Calculated properties

With harmonic transition-state theory on optB88-vdW//rev-vdW-DF2, we obtain for the reaction Al(CH3)2ClI* → Al(CH3)2Cl* + I* on Al-terminated Al3Ti(110) (remark: the same calculation in rev-vdW-DF2 missed its lab check on barriers; an adsorbate has partly split) a log10 of the reverse rate coefficient in s⁻¹ per surface site at 300 °C, for unit coverages of the reacting species of 8.7. Calculations on HNMe2 adsorbed on bare bixbyite In2O3(111) (not dissociated, surface concentration 0.56E14 cm-2) with ωB97M-V//r²SCAN+rVV10 yield an adsorption energy (negative if bound) of -1.43 eV. With r2SCAN, we obtain for Si vacancy in OsSi (Pm-3m) (remark: this method missed its lab check on diffusion in compounds; uses lower magnetic states in which it wasn't relaxed) an activation energy for migration of 2.03 eV and an activation enthalpy of diffusion, ΔHf + ΔHm, at stoichiometry and 300 °C of 2.92 eV. Calculations on the gas-phase dissociative ionization e⁻ + Ru(MeCp)(dmpd) → Ru(dmpd)⁺ + MeCp + 2 e⁻ (dmpd: 2,4-dimethylpentadienyl) with r²SCAN-D4//ωB97X-D3(BJ) (remark: not checked against measurements) yield a thermochemical threshold at 0 K of 10.71 eV. With r2SCAN, we obtain for a pair of substitutional rhodium (replacing copper) and interstitial carbon atoms in Cu (copper) (Fm3̄m) (cell with 108 lattice sites, defect–defect distance 3.09 Å, 3 bridging host atoms, C 6-fold coordinated to Cu) (remark: not checked against measurements; may not be converged with the k-mesh) an Eb (positive if bound) of -0.020 eV. Calculations on [Fe(H₂O)₆]³⁺(aq) + C₃H₅O₃⁻(aq) ⇌ [Fe(C₃H₅O₃)(H₂O)₄]²⁺(aq) + 2 H₂O (ligand, in any protonation state: L-lactate) with PBE0-D3(BJ)/SMD//B3LYP-D4 with 12 explicit outer waters (remark: the same calculation in ωB97M-V/SMD missed its lab check; the method's mean absolute error on like measurements is 2.2 log units) yield a log10 K_assoc at T = 25 °C of 3.7. With rev-vdW-DF2//r²SCAN+rVV10, we obtain for the reaction H2(g) + Cl* → H* + HCl(g) (exchange with a surface group; the two bonds swap partners) at a surface Ge atom next to Ge on chlorine-passivated silicon (001) surface with 2×1 periodicity (2.36 nm² surface cell) (remark: not checked against measurements) an adsorption energy before reaction (negative if bound) of -0.04 eV, a ΔE_rxn from the separated reactants to the separated products of 0.55 eV, a reaction energy to the adsorbed product state, referenced to the separated reactants, before desorption of 0.36 eV and an E_des of the gaseous product of 0.20 eV. Calculations on O interstitial in amorphous In-Ga-Zn-O (In:Ga:Zn = 3:2:1) (at a site where it rests at charge 0 as a peroxide ion, with O bonded to Ga at 1.97 Å, Ga at 2.02 Å, Zn at 2.15 Å, and O bonded to In at 2.18 Å, Zn at 2.24 Å, Fermi level at the conduction band minimum, against ½O2) with HSE06 (remark: a learned potential made the glass; not checked against measurements, and a related check on crystals missed; a single hole may be bound too weakly; one site in one model) yield an E^f (q = -1) of 0.82 eV.